Calculated properties

With r2SCAN+rVV10, we obtain for a shorted MIM capacitor with a wurtzite Al<sub>0.67</sub>Sc<sub>0.33</sub>N(0001) dielectric and Pt(111) electrodes (8 cation planes thick, ordered alloy with zigzag chains of the rarer cation, fcc Pt strained to fit the film, single domain, with 1 N added for each outermost cation at its top interface, polarized toward the top interface, at the interface that the polarization points toward) (remark: not checked against measurements) an areal density of contacts from the film's N to the electrode's Pt of 21.7 per nm², a shortest length of contacts from the film's N to the electrode's Pt of 1.96 Å, a mean length of contacts from the film's N to the electrode's Pt of 2.05 Å, an areal density of contacts from the film's Sc to the electrode's Pt of 10.9 per nm², a shortest length of contacts from the film's Sc to the electrode's Pt of 3.40 Å and a mean length of contacts from the film's Sc to the electrode's Pt of 3.51 Å.